DFT results

[HSE06] BaIrPdIn₂ (100) (P4/nmm), d_slab = 9.3 Å (remark: doubtful: it includes the strain energy of another functional's geometry): surface energy per unit area = 0.76 J/m^2